{"formula": "Si0.5Ge0.5(100)-(2×1), with one H on each dimer atom versus amorphous SiO2 with 4.1 OH per nm²", "case": "initial uptake of AsH3 with no inhibitor, 10 Pa precursor partial pressure", "xc": "transition-state theory on optB88-vdW//r2SCAN+rVV10 (no better than guessing on published processes)", "remark": "r2SCAN+rVV10 missed its lab check on sticking probabilities; first steps on ideal surfaces, not a film's selectivity; one patch of a glass that a learned potential made; the limits are for a further step that takes 1 s or no time; the slab has a lower form; this approach missed its lab check on selectivity", "lower-bound Δlog₁₀(uptake rate) at 400 °C (H-terminated SiGe minus SiO2)": 3.1, "lower-bound Δlog₁₀(uptake rate) at 500 °C (H-terminated SiGe minus SiO2)": 2.7, "lower-bound Δlog₁₀(uptake rate) at 600 °C (H-terminated SiGe minus SiO2)": 2.4, "log10 uptake rate ratio (H-terminated SiGe over SiO2, 400 °C, upper bound)": 5.0, "log10 uptake rate ratio (H-terminated SiGe over SiO2, 500 °C, upper bound)": 4.4, "log10 uptake rate ratio (H-terminated SiGe over SiO2, 600 °C, upper bound)": 3.9}